Calculations on a dilute Rh solute in LaScSb (I4/mmm) with r²SCAN+rVV10 (remark: it replaces Sb; with a chemical potential of -3.01 eV for the replaced atom) yield a heat of solution from its element of -1.24 eV. Calculations on a dilute Ir solute in Mn2CoSn (Imm2) with r2SCAN meta-GGA (remark: it replaces Sn; with a chemical potential of 0.0 eV for the replaced atom) yield a heat of solution from its element of -1.23 eV. With r²SCAN+rVV10, we obtain for a dilute Mn solute in NiAs-type scandium monotelluride (remark: it replaces Sc; with a chemical potential of -0.45 eV for the replaced atom) a heat of solution from its element of 1.20 eV. Calculations on a dilute Pt solute in BaIr2Al9 (P6/mmm) with r2SCAN meta-GGA (remark: it replaces Ir; with a chemical potential of -3.04 eV for the replaced atom) yield a heat of solution from its element of -2.83 eV. Calculations on a dilute Y solute in NaCl-type praseodymium monoarsenide with r²SCAN+rVV10 (remark: it replaces Pr; with a chemical potential of -3.55 eV for the replaced atom) yield a heat of solution from its element of -3.53 eV. Calculations on a dilute In solute in D019 WCo3 (P63/mmc) with r2SCAN meta-GGA (remark: it replaces W; with a chemical potential of 0.0 eV for the replaced atom) yield a heat of solution from its element of 1.40 eV. Calculations on a dilute Al solute in L10 NiCu with r2SCAN meta-GGA (remark: it replaces Cu; with a chemical potential of 0.0 eV for the replaced atom) yield a heat of solution from its element of -1.76 eV. Calculations on a dilute Sn solute in Pd8Te (I4/mmm) with r2SCAN meta-GGA (remark: it replaces Te; with a chemical potential of -1.25 eV for the replaced atom) yield a heat of solution from its element of -2.29 eV. With r2SCAN meta-GGA, we obtain for a dilute Bi solute in fluorite-type nickel disilicide (remark: it replaces Si; with a chemical potential of -0.1 eV for the replaced atom) a heat of solution from its element of 3.02 eV. Calculations on a dilute Te solute in Ti3AlC (Pm-3m) with r2SCAN meta-GGA (remark: it replaces Al; with a chemical potential of -0.95 eV for the replaced atom) yield a heat of solution from its element of 0.10 eV. Calculations on a dilute Te solute in β-brass (CuZn) (Pm-3m) with r2SCAN meta-GGA (remark: it replaces Zn; with a chemical potential of -0.18 eV for the replaced atom) yield a heat of solution from its element of 1.85 eV. Calculations on a dilute Zn solute in Zr5Te4 (I4/m) with r2SCAN meta-GGA (remark: it replaces Zr; with a chemical potential of -0.33 eV for the replaced atom) yield a heat of solution from its element of 0.78 eV. Calculations on a dilute Sn solute in rhombohedral elemental antimony with r²SCAN+rVV10 (remark: it replaces Sb) yield a heat of solution from its element of -0.08 eV, a heat of solution at saturation of -0.06 eV and a change of volume of -4.5 Å³ per solute atom. With r2SCAN meta-GGA, we obtain for a dilute Si solute in W7Mo (Im-3m) (remark: it replaces W; with a chemical potential of 0.0 eV for the replaced atom) a heat of solution from its element of 0.24 eV. Calculations on a dilute Zr solute in W (Pm-3n) with r2SCAN meta-GGA (remark: it replaces W) yield a heat of solution from its element of 0.51 eV and a change of volume of 4.4 Å³ per solute atom. Calculations on a dilute Cr solute in β-HgS (F-43m) with r²SCAN+rVV10 (remark: it replaces Hg; with a chemical potential of -0.4 eV for the replaced atom) yield a heat of solution from its element of -1.00 eV. Calculations on a dilute Al solute in Mo3S4 (R-3) with r2SCAN meta-GGA (remark: it replaces Mo; with a chemical potential of 0.0 eV for the replaced atom) yield a heat of solution from its element of 0.46 eV. With r²SCAN+rVV10, we obtain for a dilute Co solute in rhombohedral Bi (R-3m) (remark: it replaces Bi) a heat of solution from its element of 2.26 eV, a heat of solution at saturation of 2.26 eV, a change of volume of -28.8 Å³ per solute atom and a solute moment of 1.7 μB. With r2SCAN meta-GGA, we obtain for a dilute Nb solute in L10 CoPt (remark: it replaces Co; with a chemical potential of -0.1 eV for the replaced atom) a heat of solution from its element of -1.68 eV. With r2SCAN meta-GGA, we obtain for a dilute W solute in Y3Ag2Al7 (R-3m) (remark: it replaces Al; with a chemical potential of -0.44 eV for the replaced atom) a heat of solution from its element of 1.07 eV. Calculations on a dilute Sn solute in 4H-Ag (P63/mmc) with r2SCAN meta-GGA (remark: it replaces Ag) yield a heat of solution from its element of 0.04 eV, a heat of solution at saturation of 0.04 eV and a change of volume of 5.7 Å³ per solute atom. With r2SCAN meta-GGA, we obtain for dilute O substituting for C in Hf5TaC6 (C2/m) (remark: with a chemical potential of -1.38 eV for the replaced atom) a heat of solution from its element of -5.10 eV. Calculations on a dilute As solute in tetragonal diplatinum silicide with r2SCAN meta-GGA (remark: it replaces Si; with a chemical potential of -1.88 eV for the replaced atom) yield a heat of solution from its element of 0.17 eV. With r2SCAN meta-GGA, we obtain for a dilute As solute in CaF2-type cobalt disilicide (remark: it replaces Si; with a chemical potential of -0.25 eV for the replaced atom) a heat of solution from its element of 0.49 eV. Calculations on a dilute Al solute in NbPd2 (Immm) with r2SCAN meta-GGA (remark: it replaces Pd; with a chemical potential of -0.63 eV for the replaced atom) yield a heat of solution from its element of -0.93 eV. With r2SCAN meta-GGA, we obtain for a dilute Co solute in Mo3Al2C (P4132) (remark: it replaces Al; with a chemical potential of -0.44 eV for the replaced atom) a heat of solution from its element of -0.56 eV. With r2SCAN meta-GGA, we obtain for a dilute Ge solute in YbAuIn (P-62m) (remark: it replaces Au; with a chemical potential of -1.16 eV for the replaced atom) a heat of solution from its element of -0.82 eV. With r2SCAN meta-GGA, we obtain for a dilute Ni solute in Nb5Ge3 (I4/mcm) (remark: it replaces Ge; with a chemical potential of -1.01 eV for the replaced atom) a heat of solution from its element of -0.61 eV. Calculations on dilute C substituting for Si in CoNi3Si8 (Pm-3m) with r2SCAN meta-GGA (remark: with a chemical potential of -0.21 eV for the replaced atom) yield a heat of solution from its element of 4.10 eV. Calculations on a dilute Rh solute in Mn3Al9Si (P6_3/mmc) with r2SCAN meta-GGA (remark: it replaces Mn; with a chemical potential of -1.02 eV for the replaced atom) yield a heat of solution from its element of -2.39 eV. With r2SCAN meta-GGA, we obtain for a dilute S solute in LaFe9Si4 (I4/mcm) (remark: it replaces Si; with a chemical potential of -0.76 eV for the replaced atom) a heat of solution from its element of -0.44 eV. Calculations on a dilute Ni solute in Mg2Pt (I4/mcm) with r2SCAN meta-GGA (remark: it replaces Pt; with a chemical potential of -1.69 eV for the replaced atom) yield a heat of solution from its element of 0.12 eV.